DFT results

| Compound | Symmetry | Case | Method | Remark | Result |
|---|---|---|---|---|---|
| Ru-on-Ru(0001) thermal ALD (Ru(EtCp)(dmpd) → N2H4) | - | doses: 10 Pa for 2 s then 100 Pa for 10 s, with 5 s purges, dmpd: 2,4-dimethylpentadienyl | a mean-field microkinetic model on rev-vdW-DF2 (worse than guessing on published processes) | this model missed its lab check; the model has no sink for the precursor's carbon, so any that stays limits growth; no growth of Ru, with solid C favoured; that may be false, as this functional puts deposition too far uphill | net number of Ru atoms deposited per unit area per cycle at 100 °C 0.00 atoms/nm²; net number of Ru atoms deposited per unit area per cycle at 200 °C 0.00 atoms/nm²; net number of Ru atoms deposited per unit area per cycle at 300 °C 0.00 atoms/nm²; net number of Ru atoms deposited per unit area per cycle at 400 °C 0.038 atoms/nm² |
| β-Si3N4(0001) with 6.0 NH2 and 6.0 NH per nm², after adsorbing 0.7 HCl per nm² | - | 1.50 nm² cell | HSE06//r2SCAN+rVV10 | - | vacuum-level shift ΔE_vac from the unmodified surface, with the slab-interior potential as reference 0.85 eV |
| a-Al2O3 (7.2 OH/nm²) | - | reaction O-H* + MoCp2H2 → O-MoH2(C5H5)* + CpH (MoCp2H2 = bis(cyclopentadienyl)dihydridomolybdenum) at a full inhibitor layer of (dimethylamino)trimethylsilane (bound by SiMe3(NMe2) + H* → SiC3H9* + C2H7N; 2.7 per nm²), simulation cell cross-section 1.11 nm² | ωB97M-V//r2SCAN+rVV10 | not checked against measurements; from a constrained structure, not a true saddle; one patch of a glass that a learned potential made; the slab has a lower form | energy of the transition state with respect to the separated reactants 3.99 eV; activation barrier from the adsorbed state 4.76 eV; shift of the transition-state energy by the inhibitor, inhibited less uninhibited surface, each at its best site 3.06 eV |
| zincblende AlN with 8.33% B cation substitution | - | fully relaxed, single Al44B4N48 SQS | r²SCAN | not checked against measurements | energy difference from the wurtzite phase, E − E_wurtzite 45.6 meV per formula unit |
| Mo(cyclo[C(CHCH3)CHCHCHCH])(EtCp) adsorbed on Mo(110) | - | - | rev-vdW-DF2 | - | nearest-neighbor distance from adsorbate Mo to surface Mo 2.57 Å; minimum adsorbate–surface C–Mo distance 2.19 Å; minimum adsorbate–surface H–Mo distance 2.15 Å; maximum C-C bond length within the adsorbate 1.53 Å; max. Mo-C bond length (adsorbate) 2.45 Å; length of the Mo–H bond in the adsorbed state 2.09 Å |
| bare W(110) | - | reaction Ru(EtCp)2 → Ru(EtCp)* + EtCp* (Ru(EtCp)2 = bis(ethylcyclopentadienyl)ruthenium) at a full inhibitor layer of 3-hexyne (bound by hexyne → C6H9* + ½ H2; 3.4 per nm²), 1.48 nm² cell | r2SCAN+rVV10 | not checked against measurements; from a constrained structure, not a true saddle; its electronic state is in doubt | energy of the transition state with respect to the separated reactants 8.43 eV; activation barrier from the adsorbed state 9.19 eV; shift of the transition-state energy by the inhibitor, inhibited less uninhibited surface, each at its best site 11.85 eV |
| the reaction HCO* → CO* + H* on Ni/Si-terminated NiSi(010) (axes b < a < c) | - | - | r2SCAN+rVV10//rev-vdW-DF2 | not checked against measurements | reaction energy E_rxn, non-interacting separate adsorbates 0.42 eV |
| RhAl | Pm-3m | unsupported Ø 0.49 nm nanowire with [110] axial orientation, made, wire stoichiometry Al3Rh3, 6 atoms in the 1D unit cell | RPBE on rescaled r2SCAN geometries | - | smeared DOS at EF (Fermi level inside the gap) 0.0476 states/(eV atom) |